| crystal | space group | system | functional | distance between Fe and its nearest neighbor Te in the +1 charge state [Å] | displacement of Fe from the lattice site in charge state +1 [Å] | distance between Fe and its nearest neighbor Te in the 0 charge state [Å] | displacement of Fe from the lattice site in charge state 0 [Å] | distance between Fe and its nearest neighbor Te in the -1 charge state [Å] | displacement of Fe from the lattice site in charge state -1 [Å] |
|---|---|---|---|---|---|---|---|---|---|
| Mg3CdTe4 | P-43m | Fe on Cd's site, an ordered alloy | HSE06 | 2.64 | 0.01 | 2.71 | 0.01 | 2.69 | 0.01 |